First-principles data

Within PBEsol+DMFT, InOTi3 (space group Cmcm, no. 63) is found to have a largest screened d-shell local moment in the paramagnetic phase of 0.251 μ_B and a largest instantaneous d-shell magnetic moment of 1.651 μ_B.
Ca at the Rh position (Ca_Rh) in RhTi2 (space group I4/mmm, no. 139) (11.1% Ca doping) was studied in vdW-DF3-opt1, where its electronic density of states near the Fermi level (within about 0.4 eV) equals 0.851 states/eV per atom.
A neutral Ga vacancy (site 4 of 6) in Ga3NPAs (space group P3m1) (36-atom cell, from the pure elements) was studied in DFT-PBEsol, where its E_form equals 2.59 eV.
Within DFT-PBEsol, a sheet of TiS2I2 is found to have an electron affinity of 5.01 eV.
Within DFT-r2SCAN, a neutral Pt-on-La antisite defect (Pt_La) in Ga2InLaPt (space group P4/nmm, no. 129) (simulation box of 30 atoms) is found to have an average nearest-neighbor outward relaxation at the defect site of -0.009 Å and a greatest distance moved by any host atom of 0.161 Å.
Within revTPSS, ordered MgTe0.5S2.5 (space group C2/c, no. 15) (remark: doubtful: it includes the strain energy of another functional's geometry) is found to have an E_f of -0.61 eV per atom.
The (110) surface of full-Heusler Ni2SnZr (4.4 Å thick film) was studied in DFT-r2SCAN, where its electronic density of states near the Fermi level (within about 0.2 eV) equals 0.814 states/eV per atom.
A neutral Si interstitial in Mg2SiO4 (space group I-42d) (56-atom cell, from the pure elements) was studied in r2SCAN+D3(BJ)-ATM, where its E_form equals 6.25 eV.